{"compound": "bare (100) face of TiN", "system": "reaction C4H12NSi* → CH3* + C3H9NSi* at a full inhibitor layer of bis(dimethylamino)dimethylsilane (bound by SiMe2(NMe2)2 → SiC4H12N* + C2H6N*; 1.1 per nm²), 1.78 nm² cell", "method": "rev-vdW-DF2//r2SCAN+rVV10", "remark": "r2SCAN+rVV10 missed its lab check on layers' densities and losses; the products may lie far above their lowest places", "reaction energy (to the adsorbed products) [eV]": 1.49}
{"compound": "amorphous HfO2 with 6.7 OH per nm²", "system": "reaction [C6H4FN]H* + Hf(NMe2)4 → [C6H4FN]Hf(NMe2)3* + HNMe2 (Hf(NMe2)4 = tetrakis(dimethylamido)hafnium) at a full inhibitor layer of FC6H4NH2 (bound by FC6H4NH2 + OH* → C6H5NF* + H2O; 3.3 per nm²), 1.19 nm² cell", "method": "ωB97M-V//r2SCAN+rVV10", "remark": "not checked against measurements; one patch of a glass that a learned potential made; other bonds change too", "reaction energy (from the separated reactants to the adsorbed products) [eV]": 0.11, "reaction energy (from the separated reactants to the separated products) [eV]": 0.13}
{"compound": "α-cristobalite SiO2(101) with 4.9 OCH3 per nm²", "system": "reaction MoOCl4 → MoOCl4* (with its Mo=O added across a bond of the surface's Si, which opens), 1.63 nm² cell", "method": "HSE06-D3(BJ)//r2SCAN+rVV10", "remark": "not checked against measurements", "reaction energy (from the separated reactants to the adsorbed products) [eV]": 1.02}